DFT results

Q: What does transition-state theory on HSE06-D3(BJ)//r2SCAN+rVV10 give for the reaction O-H* + Si3H8 → O-SiH2(SiH3)* + SiH4 on amorphous SiO2 with 4.1 OH per nm² (1.45 nm² cell, gas at 10 Pa) (remark: r2SCAN+rVV10 missed its lab check on sticking probabilities; one patch of a glass that a learned potential made; the slab has a lower form; with estimated vibrations)?
A: The base-10 logarithm of the unimolecular rate constant from the adsorbed state in s⁻¹ at 250 °C is -5.9.

Task: estimate the transition-state theory on optB88-vdW//r2SCAN+rVV10 result for the reaction [C2H2N3]H* + HfCp(NMe2)3 → [C2H2N3]Hf(C5H5)(NMe2)2* + HNMe2 (HfCp(NMe2)3 = (cyclopentadienyl)tris(dimethylamido)hafnium) at a full inhibitor layer of 1,2,4-triazole (bound by triazole → C2H3N3*; 3.8 per nm²) on bare ruthenium(0001) (cell footprint 1.57 nm², gas pressure set to 10 Pa) (remark: not checked against measurements; with estimated vibrations).
Answer: base-10 logarithm of the unimolecular rate constant from the adsorbed state in s⁻¹ at 250 °C -6.4

Q: What does transition-state theory on optB88-vdW//r2SCAN+rVV10 give for the reaction N-H* + HfCp(NMe2)3 → N-Hf(C5H5)(NMe2)2* + HNMe2 (HfCp(NMe2)3 = (cyclopentadienyl)tris(dimethylamido)hafnium) at a full inhibitor layer of acetylacetone (enol) (bound by Hacac + NH2* → C5H7O2* + NH3; 3.4 per nm²) on a-Si3N4 with 4.3 NH2/nm² and 4.3 NH/nm² (cell footprint 1.16 nm², gas pressure set to 10 Pa) (remark: not checked against measurements; from a constrained structure, not a true saddle; its edge-sharing tetrahedra may be unusually reactive; one patch of a glass that a learned potential made; the slab has a lower form; with estimated vibrations)?
A: The base-10 logarithm of the unimolecular rate constant from the adsorbed state in s⁻¹ at 250 °C is -62.9.

Task: estimate the transition-state theory on HSE06-D3(BJ)//r2SCAN+rVV10 result for the reaction O-H* + Ru(tmm)(CO)3 → O-Ru(CO)3(tmm·H)* (Ru(tmm)(CO)3 = tricarbonyl(trimethylenemethane)ruthenium) at a full inhibitor layer of acetylacetone (enol) (bound by Hacac + OH* → C5H7O2* + H2O; 3.3 per nm²) on amorphous HfO2 with 6.7 OH per 100 Å² of surface (cell footprint 1.19 nm², gas pressure set to 10 Pa) (remark: not checked against measurements; a higher saddle may lie on the way; a surface atom is drawn up, over an unknown barrier; an unconfirmed saddle; one patch of a glass that a learned potential made; with estimated vibrations).
Answer: base-10 logarithm of the unimolecular rate constant from the adsorbed state in s⁻¹ at 250 °C -18.0

Q: What does transition-state theory on optB88-vdW//r2SCAN+rVV10 give for the reaction Mo(NMe2)4 → Mo(NMe2)3* + NMe2* (Mo(NMe2)4 = tetrakis(dimethylamido)molybdenum) at a full inhibitor layer of acetic acid (bound by AcOH → C2H3O2* + ½ H2; 7.4 per nm²), less one molecule per cell, on bare tungsten(110) (cell footprint 1.48 nm², gas pressure set to 10 Pa) (remark: not checked against measurements; from a constrained structure, not a true saddle; the inhibitors move aside, over an unknown barrier; with estimated vibrations)?
A: The base-10 logarithm of the unimolecular rate constant from the adsorbed state in s⁻¹ at 250 °C is -32.3.

Q: What does transition-state theory on HSE06-D3(BJ)//r2SCAN+rVV10 give for the reaction OH* + APTES → C9H22NO3Si* + H2O (APTES = (3-aminopropyl)triethoxysilane) on amorphous Al2O3 with 7.2 OH per 100 Å² of surface (cell footprint 1.11 nm², gas pressure set to 10 Pa) (remark: r2SCAN+rVV10 missed its lab check on sticking probabilities; a lower path may exist; crowded by its periodic images; one patch of a glass that a learned potential made; the slab has a lower form; with estimated vibrations)?
A: The base-10 logarithm of the unimolecular rate constant from the adsorbed state in s⁻¹ at 250 °C is -2.6.

Task: estimate the transition-state theory on rev-vdW-DF2//r2SCAN+rVV10 result for the reaction B2H6 → B2H5* + H* (opening one of the surface's Si-Si bonds) on Si(100)-(2×1), with one Cl on each dimer atom (1.18 nm² cell, gas at 10 Pa) (remark: this method missed its lab check on sticking probabilities; with estimated vibrations).
Answer: base-10 logarithm of the unimolecular rate constant from the adsorbed state in s⁻¹ at 250 °C -11.2

Q: What does transition-state theory on optB88-vdW//r2SCAN+rVV10 give for the reaction MoCl5 → MoCl4* + Cl* at a full inhibitor layer of acetic acid (bound by AcOH + OH* → C2H3O2* + H2O; 3.9 per nm²), less one molecule per cell, on amorphous Ta2O5 with 4.7 OH per 100 Å² of surface (cell footprint 1.27 nm², gas pressure set to 10 Pa) (remark: not checked against measurements; one patch of a glass that a learned potential made; the slab has a lower form; with estimated vibrations)?
A: The base-10 logarithm of the unimolecular rate constant from the adsorbed state in s⁻¹ at 400 °C is 6.4.

Task: estimate the transition-state theory on ωB97M-V//r2SCAN+rVV10 result for the reaction O-H* + Hf(NMe2)4 → O-Hf(NMe2)3* + HNMe2 (Hf(NMe2)4 = tetrakis(dimethylamido)hafnium) at a full inhibitor layer of bis(dimethylamino)dimethylsilane (bound by SiMe2(NMe2)2 + H* → SiC4H12N* + C2H7N; 2.3 per nm²) on hydroxylated monoclinic ZrO2(-111) facet bearing 4.5 bridging OH groups per square nanometer (cell footprint 1.33 nm², gas pressure set to 10 Pa) (remark: not checked against measurements; from a constrained structure, not a true saddle; the reference layer relaxed to a lower form; with estimated vibrations).
Answer: base-10 logarithm of the unimolecular rate constant from the adsorbed state in s⁻¹ at 250 °C -42.2